SnGe (space group R3m), neutral Ge vacancy (site 1 of 7), 42-atom cell by HSE06 hybrid DFT => DOS within ~0.4 eV of E_F 0.165 states/eV per atom
TaNb2CN2 (space group P3m1), B substituting for C (site 1 of 2), 1 in 8 by HISS => DOS within ~0.4 eV of E_F 0.231 states/eV per atom
Y4Ni2InSn4 (space group P-1), neutral In interstitial, 33-atom cell by r²SCAN+rVV10 => DOS within ~0.4 eV of E_F 0.457 states/eV per atom
ScBiFe2O6 (space group R3) by r2SCAN meta-GGA => DOS within ~0.4 eV of E_F 0.034 states/eV per atom, spin polarization ratio near the Fermi energy -45.29 %, highest spin magnetic moment among all atomic sites 3.880 μB